Computed values

Task: estimate the SevenNet-l3i5 (machine-learned potential) result for half-Heusler MgPtSb.
Answer: shear modulus (Hill average) 28.32 GPa, Young's modulus (Hill average) 76.77 GPa, elastic constant C11 117.5 GPa, elastic constant C12 73.89 GPa, elastic constant C44 33.75 GPa and Poisson's ratio (Hill average) 0.355

Task: estimate the PET-OMat-S+D3(BJ) (machine-learned potential) result for ordered Hf0.5Ti0.5Cl4 (P2).
Answer: shear modulus (Hill average) 6.22 GPa, Young's modulus (Hill average) 15.96 GPa and Poisson's ratio (Hill average) 0.283